Calculated properties

When Mn7Ni17Sn8 (Fm-3m) is calculated with r²SCAN, the magnetic moment per atom is 0.99 μB per atom.
We ran r²SCAN on Y4C7 (P21/c) and found that its magnetic moment per atom is 0.00 μB per atom.